a-InGaZnO4 cooled at a rate of 3 × 10¹² K/s, O atom (bonded to 2 In and 1 Ga; 3.80 Å from the defect) at interstitial H (charge +1; as a hydroxyl; nearest metals Ga at 2.3 Å, Zn at 2.4 Å, Zn at 2.5 Å, Ga at 2.6 Å and Zn at 3.2 Å) by r²SCAN (remark: not checked against measurements; a learned potential made the glass; without the cell's charged background, about 0.2 eV higher per unit of positive charge; with the core hole its sign may differ) => initial-state O 1s binding-energy shift (relative to its element's mean in the defect-free film) -0.41 eV, initial-state O 1s binding-energy shift (relative to the same atom without the defect) -0.04 eV